At the ωB97X-D3(BJ) level, gaseous ZrH2F2⁻ (doublet, anion of: difluorodihydridozirconium) shows a center-to-ligand Zr-H separation of 1.928 Å, a center-to-ligand Zr-F separation of 1.981 Å, a fluorine–zirconium–fluorine angle of 131 deg, an angle between the Zr–F and Zr–H bonds of 102 deg and a hydrogen–zirconium–hydrogen angle of 119 deg. According to ωB97X-D3(BJ), gaseous ZrHF3⁻ (doublet, anion of: trifluorohydridozirconium) has a zirconium–hydrogen distance of 1.933 Å, a center-to-ligand Zr-F separation of 1.994 Å, a F-Zr-F bond angle (min.) of 100 deg, a largest fluorine–zirconium–fluorine bond angle of 142 deg, a smallest F–Zr–H bond angle of 94 deg and a maximum F-Zr-H angle of 133 deg. At the ωB97X-D3(BJ) level, gaseous ZrH2⁻ (doublet, anion of: zirconium dihydride) shows a center-to-ligand Zr-H separation of 1.935 Å and a hydrogen–zirconium–hydrogen angle of 133 deg. At the PBE0-D3(BJ) level, gaseous ZrH (remark: spin-orbit coupling is treated only roughly; a ground state's spin is unsure) shows a r(Zr-H) between the central atom and the ligand of 1.859 Å, an IAO atomic charge at the Zr centre of 0.32 e and a QTAIM charge on the central Zr of 0.57 e.